- silicon (100) surface (2×1) whose dimers each carry one hydrogen atom and one OH group, with all the groups on the same side of the row, C atom (in a molecule with no bond to the surface; bonded to 3 H and N; one of 6 alike) of intact adsorbed HfCp(NMe2)3, surface concentration Γ = 0.85 nm⁻²: r²SCAN on r²SCAN+rVV10 geometries (remark: the surface is metastable, as it has a lower form) Bader charge of C (ground state) 0.32 e, Bader charge of C (with the core hole, counting its charge) -0.74 e, adsorbate's gain of Bader electrons with the core hole (which overstates the charge transfer) 0.08, range of the initial-state C 1s shifts over the like atoms (highest less lowest) 0.63 eV
- gallium monoarsenide (GaAs) [F4̄3m], fully relaxed (111)[11̄0] shear deformation: r2SCAN true shear stress (at 21% shear strain) 6.55 GPa, true shear stress (at 24.5% shear strain) 7.05 GPa, true shear stress (at 28% shear strain) 7.29 GPa, true shear stress (at 31.5% shear strain) 7.37 GPa, true shear stress (at 35% shear strain) 7.23 GPa, true shear stress (at 38.5% shear strain) 6.91 GPa
- amorphous In-Ga oxide (In:Ga = 1:1), Ga atom (bonded to 4 O; 2.98 Å from the defect) at an O vacancy holding two H (charge 0; as two H on metals; the missing O was bonded to 3 Ga; nearest metals Ga at 1.6 Å, Ga at 2.1 Å, Ga at 2.4 Å, In at 3.3 Å and Ga at 3.4 Å): r2SCAN (remark: such values missed their lab check; a learned potential made the glass; includes a lasting rearrangement of the glass; the sign means little, as η is near 1) quadrupole coupling C_Q of ⁷¹Ga -16.0 MHz, field-gradient asymmetry η 1
- the reaction Al(N(CH3)2)2(iPr-amd)* → Al(N(CH3)2)2* + iPr-amd* on Al/Cu-terminated θ-CuAl2(101), iPr-amd: N,N'-diisopropylacetamidinate: harmonic transition-state theory on r²SCAN+rVV10//rev-vdW-DF2 (remark: the same calculation in rev-vdW-DF2 missed its lab check on barriers; the surface itself rearranges; DFT didn't follow the whole path) log10 of the forward rate constant in s⁻¹ (200 °C) -4.3, log10 of the forward rate constant in s⁻¹ (300 °C) -1.4, log10 of the forward rate constant in s⁻¹ (400 °C) 0.6, log10 of the backward rate constant in s⁻¹ (300 °C, per site at unit coverages) -2.8, log10 of the reaction probability per collision from the gas (300 °C) -4.6
- gas-phase dissociative ionization e⁻ + SePhCl → SeCl⁺ + Ph + 2 e⁻: B2GP-PLYP-D3(BJ)//ωB97X-D3(BJ) (remark: not checked against measurements) thermochemical threshold energy at 0 K 12.43 eV
- bare TiC(100), ordered monolayer of the phosphonic acid C6H7O3P (R-PO(OH)2 → RPO3H* + ½ H2, R = phenyl), 4.29 molecules per nm², 2 per cell: optB88-vdW on rev-vdW-DF2 geometries (remark: this kind of calculation missed its lab check; such changes were mostly too negative; noisy by about 0.05 eV) change in work function on coating -0.49 eV
- tungsten mononitride (WN) [Pm3̄m], Ir_{N} center: PBEsol on r²SCAN geometries (remark: not checked against measurements) solution energy (against bulk Ir and N2) 4.34 eV
- O vacancy with 2 N in place of 2 O beside it near the interface of amorphous HfO₂ on amorphous InGa₃Zn₂O₈, 0.7 Å from interface 1 on the amorphous InGa₃Zn₂O₈ side: r2SCAN (remark: one site in one model; one charge is only metastable; the glass itself may hold the carrier; involves a charge at which two N have bonded as N2 or its anion; the defect moves or rebonds away from this site; includes a wider rearrangement of the stack; the same calculation in HSE06 missed its lab check) transition level above valence band of amorphous InGa3Zn2O8 (+5/+4) 2.12 eV, transition level above valence band of amorphous InGa3Zn2O8 (+4/+3) 2.19 eV
- hydroxylated monoclinic ZrO₂ (001) slab, 7.5 bridging OH per nm², 5.6 OH per nm² replaced by Br, reaction OH(surface) + 1/2 Br2(g) → Br(surface) + 1/2 O2(g) + 1/2 H2(g), A = 1.07 nm² per surface cell: HSE06//r²SCAN+rVV10 (remark: not checked against measurements) mean reaction energy (from zero up to this coverage) 2.12 eV
- gas-phase dissociative ionization e⁻ + Co(acac)(CO) → Co(CO)⁺ + acac + 2 e⁻, acac: acetylacetonato: ωB97M-V//ωB97X-D3(BJ) (remark: not checked against measurements) thermochemical threshold energy at 0 K 11.12 eV
- wurtzite GaN [P63mc], Fe on Ga's site next to a vacancy of N, net spin 4 μB at charge +2 and 5 μB at charge +1: DD-r²SCAN (remark: such barriers missed their lab check, and real ones can be far lower) classical capture barrier from the configuration-coordinate curves (electron capture at charge +2) 0.78 eV, Marcus capture barrier (electron capture at charge +2) 0.82 eV, Marcus capture barrier (hole capture at charge +1) 0.00 eV
- initially bare 4H-SiC(112̄0) after adsorption of 0.9 O per nm², removal of one surface atom as Si(g), A = 1.07 nm² per surface cell: rev-vdW-DF2//r²SCAN+rVV10 (remark: not checked against measurements; a rebuilt layer, which a real surface needn't reach; an upper bound; this coverage is unstable against its neighbours, or a lower structure was missed) removal energy (at the easiest site found, with any ligands taken from the surface) 7.33 eV
- amorphous In-Zn-O with In:Zn = 5:1, O atom (bonded to 4 In; 3.56 Å from the defect) at an O vacancy holding one H (charge -1; as H on metal; the missing O was bonded to 3 In; nearest metals In at 1.8 Å, In at 2.1 Å, In at 2.4 Å, In at 3.4 Å and In at 3.6 Å): r2SCAN (remark: such values missed their lab check; a learned potential made the glass; it may ionize in a larger cell; metals trap two of the electrons, and in HSE06 such forms are almost never as stable as charge +1; the sign means little, as η is near 1) quadrupole coupling C_Q of ¹⁷O 2.74 MHz, field-gradient asymmetry η 0.95
- antipolar orthorhombic Pbca Hf₀.₅Zr₀.₅O₂ with a barium cation fraction of 6.25% and a compensating oxygen-vacancy concentration of 3.12% of O sites, lattice-matched to the polar phase's (111) plane under +2% biaxial strain, own minimum-energy orientation, cation disorder from a single Hf₁₅Zr₁₅Ba₂O₆₂ SQS: LDA (remark: not checked against measurements; the polar phase is strongly distorted) energy relative to the polar Pca21 film -5.2 meV per formula unit
- clean p(2×2)-reconstructed Ge(100) surface with asymmetric (buckled) dimers after uptake of 9.4 S atoms/nm², reaction H2S(g) → S(surface) + H2(g), A = 1.28 nm² per surface cell: (RPA+rSE)@PBEsol//r²SCAN+rVV10 (remark: r2SCAN+rVV10 missed its lab check on metals; a rebuilt layer, which a real surface needn't reach) mean reaction energy (from zero up to this coverage) -0.98 eV
- alpha-trisilicon tetranitride, Ge_{Si} center, Wyckoff 6c, CN = 4 (N), d_avg = 1.74 Å: HSE06 distance from the Ge atom to its nearest neighbour, N (charge -4) 1.94 Å, displacement of the Ge atom from the lattice site (charge -4) 0.51 Å